Computed values

We ran GGA-PBEsol on Au<sub>2</sub>Cu<sub>13</sub>(100) surface in P-1 (film thickness 10.7 Å) and found that its surface energy is 1.8 J/m².

When WRhNi<sub>6</sub>(100) surface in I4/mmm (film thickness 7.3 Å) is calculated with SevenNet-l3i5 (machine-learned potential), the surface energy is 2.1 J/m².

We ran r2SCAN meta-GGA on the (100) surface of NpOS in P4/nmm (3.7 Å film) (remark: doubtful: it includes the strain energy of another functional's geometry) and found that its surface energy is 0.4 J/m².

When Ag<sub>3</sub>SeF<sub>2</sub>(010) surface in Immm (film thickness 10.3 Å) is calculated with TM (remark: doubtful: it includes the strain energy of another functional's geometry), the surface energy is 0.4 J/m².

When the (110) surface of SrLa5In4 in P4/mmm (8.3 Å film) is calculated with HSE06 hybrid DFT (remark: doubtful: it includes the strain energy of another functional's geometry), the surface energy is 0.7 J/m².

We ran r2SCAN+D3(BJ)-ATM on the (100) surface of RbLi2F3 in I4/mmm (5.8 Å film) and found that its surface energy is 0.6 J/m².

When BaPd<sub>2</sub>InAl(100) surface in P4/nmm (film thickness 6.8 Å) is calculated with WC (remark: doubtful: it includes the strain energy of another functional's geometry), the surface energy is 0.9 J/m².

When the (100) surface of Tl2ZnSiTe4 in I-42m (12.5 Å film) is calculated with HSE06 hybrid DFT, the surface energy is 0.1 J/m².